## polar o-phase (Pca21) HfO₂ (100) film with 6 layers of metal ions and vacuum on both sides, top and bottom surfaces each with 2 adsorbed NH₃ per 25 Å² cell, polar direction c
one-shot HSE06 on r2SCAN+rVV10 orbitals and geometries results
remark: not checked against measurements; the bare film is only metastable; it may have no barrier to the lower form; sensitive to the arrangement of H; only metastable
IP − IP_bare (each from the bulk valence band edge and averaged over both faces): -3.78 eV

## polar o-phase (Pca21) ZrO₂ (101) film with 8 layers of metal ions and vacuum on both sides, c is the polar axis, O adatoms bound as peroxide, 3 per 37 Å² on each surface
r2SCAN+rVV10 results
remark: not checked against measurements; the bare film is only metastable
IP − IP_bare (each from the bulk valence band edge and averaged over both faces): 1.26 eV

## a free-standing (-101) film of 8 cation layers cut from monoclinic (P21/c) Hf0.5Zr0.5O2, Hf and Zr in alternate planes, with 1 NH3 taken up on each face per 35 Å² cell
r2SCAN+rVV10 results
remark: not checked against measurements; sensitive to the arrangement of H
IP − IP_bare (each from the bulk valence band edge and averaged over both faces): -1.08 eV